Hf₈C₄ON₃ in R3̄m by r2SCAN => reflectance trough wavelength 440 nm, R_min at the reflectivity dip 17 %
vanadyl phosphate (VO(PO₄)) in P4/nmm by r2SCAN+rVV10 shifted to the HSE06 gap => ordinary index no at 589 nm (E ⊥ c) 2.16, refractive index for 589 nm light polarised parallel to the c-axis 2.05
Sr7CaIr2O12 in R32 by r2SCAN => C11 164 GPa, C12 81.1 GPa, C13 67.8 GPa, C33 232 GPa, C44 63.4 GPa, C14 5.3 GPa
Sr₂ZnBiP in P2₁/m by r2SCAN+rVV10 => linear pressure coefficient of Eg -44.3 meV/GPa, calculated derivative of the band gap with respect to ln V 1.55 eV, calculated slope of the minimum direct gap vs. ln(V/V0) -2.60 eV, bulk modulus −V(∂P/∂V) 35.1 GPa
(H₃O)Cl in R3m by r2SCAN+rVV10 => formation energy relative to the convex hull 0.0 meV atom⁻¹, cohesive energy Ec 3.20 eV per atom, D_calc 1.67 g/cm^3
MnZrV2O6 in P1 by r2SCAN+U => principal EFG component Vzz at the Mn site 3.76 ×10²¹ V/m², η of the EFG at Mn 0.10, Mn quadrupolar coupling constant CQ (absolute value) 30.0 MHz, max. NQR freq. (Mn) 8.99 MHz, principal EFG component Vzz at the Zr site 9.41 ×10²¹ V/m², η of the EFG at Zr 0.11
Cs₆Au₂OCl₂ in C2/m by r2SCAN+rVV10 => 3p orbital population per Cl atom (occupied states) 5.8, centroid of the occupied Cl 3p PDOS (E_VBM = 0) -3.25 eV
Ca₄SbTe₂I in I4/mmm by HSE06 => calculated lowest direct bandgap 1.77 eV, calculated band gap in the presence of spin-orbit coupling 1.59 eV, calculated SOC-corrected minimum direct gap 1.59 eV
FeTiF6 in C2 by r2SCAN+U => D_calc 3.55 g/cm^3
YSc₂Au₄Si₄ in Immm by r2SCAN => volume-normalised absorption cross-section of a small spherical particle in water over 400–700 nm 12 μm²/μm³, volume-normalised absorption cross-section of a small spherical particle in water over 700–1350 nm 4.4 μm²/μm³
Cs₃KHg₂F₈ in P3̄m1 by r2SCAN => heat of formation -2.32 eV per atom
Ca₄Mg₂Ag₅ in Ibam by r2SCAN => average volume per atom 24.0 A^3/atom
Ce4Mg7Ge6 in C2/m by r2SCAN => average Ce Bader charge 1.34 e, average Mg Bader charge 1.47 e, average Ge Bader charge -2.61 e
Cu2TiF8 in C2/m by r2SCAN => shear modulus μ 25.0 GPa, E-modulus 66.4 GPa, negative ratio of transverse to axial strain 0.33, D_calc 4.17 g/cm^3, bulk modulus −V(∂P/∂V) 58.8 GPa, Ranganathan–Ostoja-Starzewski anisotropy index 2.5
Ag₄Br₂Cl₂F in C2/m by HSE06 => magnitude of the largest Br magnetic moment within atomic spheres 0.16 μ_B, magnitude of the largest Ag magnetic moment within atomic spheres 0.13 μ_B, magnitude of the largest Cl magnetic moment within atomic spheres 0.10 μ_B
NaLiGa2Si4O12 in C2 by r2SCAN => principal EFG component Vzz at the Na site 1.53 ×10²¹ V/m², η of the EFG at Na 0.08, Na quadrupolar coupling constant CQ (absolute value) 3.85 MHz, max. NQR freq. (Na) 1.93 MHz, principal EFG component Vzz at the Li site -0.085 ×10²¹ V/m², η of the EFG at Li 0.25
cubic cesium silver antimony bromide by r2SCAN+rVV10 => ⟨V_Bader⟩(Cs) 40.2 Å3, ⟨V_Bader⟩(Ag) 18.7 Å3, ⟨V_Bader⟩(Sb) 20.0 Å3, ⟨V_Bader⟩(Br) 37.6 Å3
rock-salt lanthanum arsenide in Fm3̄m by r2SCAN+rVV10 => 5d orbital population per La atom (occupied states) 1.9, 4f orbital population per La atom (occupied states) 0.2, DOS-weighted average of E − EF over occupied La 4f states -1.15 eV, 4s orbital population per As atom (occupied states) 1.6, DOS-weighted average of E − EF over occupied As 4s states -9.53 eV, 4p orbital population per As atom (occupied states) 3.9
Li₂HgSnF₈ in Cmmm by r2SCAN => formation energy relative to the convex hull 55 meV atom⁻¹, cohesive energy Ec 3.75 eV per atom, D_calc 5.26 g/cm^3, spin-orbit-corrected formation energy per atom -2.585 eV per atom
MnPd₁₂Sn₃ in P4/mmm, 119Sn Mössbauer spectroscopy by r2SCAN => average isomer shift relative to CaSnO₃ or SnO₂ 1.68 mm/s
Sr₂BiPuO₆ in C2/m by r2SCAN+U => average volume per atom 15.9 A^3/atom
ZnSiSb2 in I-42d by r2SCAN+rVV10 => first-neighbor distance r(Si–Sb) 2.59 Å, first-neighbor distance r(Zn–Sb) 2.62 Å
Ba2GdPaO6 in C2/m by r2SCAN => formation energy relative to the convex hull 0.0 meV atom⁻¹, cohesive energy Ec 6.75 eV per atom, D_calc 7.40 g/cm^3, spin-orbit-corrected formation energy per atom -3.612 eV per atom
Sc₄NiPd₃ in P4/mmm by r2SCAN => unscreened free-electron (Drude) plasma energy 6.26 eV, minimum unscreened plasma energy over polarizations 6.02 eV, position of the lowest plasmon resonance 11.11 eV, plasmonic figure of merit −ε′/ε″ at 633 nm 0.53, solar absorptivity of the opaque material 38 %, T_vis of a 10 nm film 54 %